Computed values

We ran r2SCAN+rVV10 on a monolayer of GeS isostructural with SnS (relaxed from an initially polar configuration at a biaxial strain of +1%) (remark: not checked against measurements) and found that its lattice constant along the armchair axis is 4.642 Å, its lattice constant along the zigzag axis is 3.570 Å, its thickness between its outer atomic planes is 2.59 Å, its polar displacement of the metals along the armchair axis is 0.716 Å, its in-plane 2D polarization is 542 pC/m and its effective charge of a metal atom over its polar displacement is 3.9 e.